Within PBE0, tetragonal InAg2AsSe4 (No. 82) (on the lattice of Ag2InAsTe4) is found to have a computed smallest valence-to-conduction band gap at the same k-point of 2.364 eV. monoclinic Bi4Ca4O8IBr3 (No. 8) (-1% biaxial strain in the (010) plane) was studied in r2SCAN meta-GGA, where its length of lattice vector a equals 11.26 angstrom, its unit-cell parameter b equals 11.28 angstrom, its length of lattice vector c equals 6.912 angstrom, its calculated density equals 6.153 g cm⁻³, its mean NN distance equals 2.479 angstrom and its smallest first-neighbour distance of calcium equals 2.315 angstrom. monoclinic Al4CuPt2 (No. 12) was studied in DFT (PBEsol), where its K_0 equals 141 GPa. V12Mo2SiGe (Fm-3) was studied in DFT (PBEsol), where its volume equals 13.3 Å³ per atom.